Computed values

We ran r²SCAN on Sn4AuRh2 (R-3m) and found that its resistivity times mean free path along worst axis is 24.4 ×10⁻¹⁶ Ω m².